Simulation summary

| Compound | System | Functional | Remark | Result |
|---|---|---|---|---|
| gas-phase reaction SiCl(OH)3 → Si(OH)3 + Cl | - | PBE0-D3(BJ) | - | bond dissociation enthalpy at 298 K 484.0 kJ/mol; reaction entropy at 298 K and 1 bar 140 J/(mol K) |
| the gas-phase reaction Ga(NHMe)3 → Ga(NHMe)2 + NHMe | - | PBE0-D3(BJ) | not checked against measurements | bond dissociation enthalpy at 298 K 324.1 kJ/mol; reaction entropy at 298 K and 1 bar 173 J/(mol K) |
| gas-phase reaction SiCl3(NHMe) → SiCl3 + NHMe | - | ωB97M-V//PBE0-D3(BJ) | not checked against measurements | bond dissociation enthalpy at 298 K 437.8 kJ/mol; Gibbs energy of reaction at 298 K and 1 bar 387 kJ/mol; Gibbs energy of reaction at 500 K and 1 bar 351 kJ/mol; Gibbs energy of reaction at 700 K and 1 bar 316 kJ/mol |
| gas-phase reaction GeMe3(dmp) → GeMe3 + dmp | dmp: 3-dimethylaminopropyl | ωB97M-V//PBE0-D3(BJ) | not checked against measurements | bond dissociation enthalpy at 298 K 324.9 kJ/mol; Gibbs energy of reaction at 298 K and 1 bar 265 kJ/mol; Gibbs energy of reaction at 500 K and 1 bar 221 kJ/mol; Gibbs energy of reaction at 700 K and 1 bar 178 kJ/mol |
| gas-phase reaction Pd(acnac)2 → Pd(acnac) + acnac | acnac: 4-methylamino-3-penten-2-onato | CCSD(T)//PBE0-D3(BJ) | not checked against measurements | bond dissociation enthalpy at 298 K 382.0 kJ/mol |
| gas-phase reaction Si(NMe2)3(StBu) → Si(NMe2)3 + StBu | - | r²SCAN-D4//PBE0-D3(BJ) | not checked against measurements | bond dissociation enthalpy at 298 K 353.0 kJ/mol |
| gas-phase reaction V(NtBu)(NEtMe)3 → V(NtBu)(NEtMe)2 + NEtMe | - | r²SCAN-D4//PBE0-D3(BJ) | not checked against measurements | bond dissociation enthalpy at 298 K 287.3 kJ/mol |
| gas-phase reaction IrCl3 → IrCl2 + Cl | - | PBE0-D3(BJ) | not checked against measurements; spin-orbit coupling is treated only roughly | bond dissociation enthalpy at 298 K 249.5 kJ/mol; reaction entropy at 298 K and 1 bar 103 J/(mol K) |